DFT results

the gas-phase dissociation AsClBr → AsBr + Cl by r2SCAN-D4//ωB97X-D3(BJ) (remark: not checked against measurements) -> 0 K bond dissociation energy 3.21 eV
the gas-phase dissociation MeCH=NH → HCNH + CH3, parent molecule: ethanimine by r2SCAN-D4//ωB97X-D3(BJ) (remark: not checked against measurements) -> 0 K bond dissociation energy 3.52 eV
the gas-phase dissociation Pt(O2CH) → Pt + O2CH by r2SCAN-D4//ωB97X-D3(BJ) (remark: not checked against measurements; a ground state's spin is unsure) -> 0 K bond dissociation energy 3.01 eV
gas-phase dissociation AlF3(thf) → AlF2(thf) + F, thf: tetrahydrofuran by r2SCAN-D4//ωB97X-D3(BJ) (remark: not checked against measurements) -> 0 K bond dissociation energy 7.03 eV
gas-phase dissociation SbH2(OMe) → SbH(OMe) + H by PBE0-D3(BJ)//ωB97X-D3(BJ) (remark: not checked against measurements) -> 0 K bond dissociation energy 2.65 eV
gas-phase dissociation GaCl2(dmae) → GaCl(dmae) + Cl, dmae: 2-dimethylaminoethoxo by PBE0-D3(BJ)//ωB97X-D3(BJ) (remark: not checked against measurements) -> 0 K bond dissociation energy 4.49 eV
gas-phase dissociation n-C3F7OCF=CF2 → CF3CFCF2OCFCF2 + F, parent molecule: perfluoro(propyl vinyl ether) by r2SCAN-D4//ωB97X-D3(BJ) (remark: not checked against measurements) -> 0 K bond dissociation energy 4.82 eV
gas-phase bond fission of ScH2(NH2) yielding ScH(NH2) + H by ωB97M-V//ωB97X-D3(BJ) (remark: not checked against measurements) -> 0 K bond dissociation energy 3.16 eV
the gas-phase dissociation AlMe(NEtMe) → AlMe + NEtMe by CCSD(T)//ωB97X-D3(BJ) (remark: not checked against measurements) -> 0 K bond dissociation energy 2.37 eV
gas-phase dissociation MgH(OEt) → MgH + OEt by PBE0-D3(BJ)//ωB97X-D3(BJ) (remark: not checked against measurements; a structure keeps a stray imaginary mode) -> 0 K bond dissociation energy 3.83 eV
gas-phase bond fission of IrCl2Br2 yielding IrClBr2 + Cl by B2GP-PLYP-D3(BJ)//ωB97X-D3(BJ) (remark: not checked against measurements; a ground state's spin is unsure) -> 0 K bond dissociation energy 2.35 eV
gas-phase dissociation GaMe2(OH) → GaMe2 + OH by CCSD(T)//ωB97X-D3(BJ) (remark: not checked against measurements) -> 0 K bond dissociation energy 4.76 eV
cleavage of the MnH–CO bond in gas-phase MnH(CO) by ωB97M-V//ωB97X-D3(BJ) (remark: not checked against measurements; a ground state's spin is unsure) -> 0 K bond dissociation energy 0.70 eV
the gas-phase dissociation RhO(OH) → Rh(OH) + O by ωB97M-V//ωB97X-D3(BJ) (remark: not checked against measurements; unsure, as CCSD(T) disagrees) -> 0 K bond dissociation energy 3.86 eV
the gas-phase dissociation Mo(iPrCp)2H2 → Mo(iPrCp)H2 + iPrCp by PBE0-D3(BJ)//ωB97X-D3(BJ) (remark: not checked against measurements) -> 0 K bond dissociation energy 4.90 eV
gas-phase bond fission of GeF3 yielding GeF2 + F by PBE0-D3(BJ)//ωB97X-D3(BJ) (remark: not checked against measurements) -> 0 K bond dissociation energy 2.85 eV
gas-phase bond fission of C6F14 yielding CF3CFCF2CF2CF2CF3 + F, parent molecule: perfluorohexane by B2GP-PLYP-D3(BJ)//ωB97X-D3(BJ) (remark: not checked against measurements) -> 0 K bond dissociation energy 4.79 eV
gas-phase dissociation Pt(CO)2(NCMe) → Pt(CO)2 + MeCN, NCMe: acetonitrile by r2SCAN-D4//ωB97X-D3(BJ) (remark: not checked against measurements) -> 0 K bond dissociation energy 0.54 eV
gas-phase dissociation Si(vinyl)F → SiF + C2H3 by r2SCAN-D4//ωB97X-D3(BJ) (remark: not checked against measurements) -> 0 K bond dissociation energy 3.44 eV
gas-phase bond fission of IrHF2 yielding IrHF + F by B2GP-PLYP-D3(BJ)//ωB97X-D3(BJ) (remark: not checked against measurements; a ground state's spin is unsure) -> 0 K bond dissociation energy 4.72 eV
gas-phase bond fission of Mo(O)H yielding MoH + O by ωB97M-V//ωB97X-D3(BJ) (remark: not checked against measurements) -> 0 K bond dissociation energy 5.80 eV
gas-phase bond fission of TaCl2Br yielding TaCl2 + Br by B2GP-PLYP-D3(BJ)//ωB97X-D3(BJ) (remark: not checked against measurements; a ground state's spin is unsure) -> 0 K bond dissociation energy 4.12 eV
the gas-phase dissociation Sn(SH)2 → Sn(SH) + SH by ωB97M-V//ωB97X-D3(BJ) (remark: not checked against measurements) -> 0 K bond dissociation energy 3.07 eV
gas-phase dissociation AlH2(NEt2) → AlH(NEt2) + H by PBE0-D3(BJ)//ωB97X-D3(BJ) (remark: not checked against measurements) -> 0 K bond dissociation energy 3.41 eV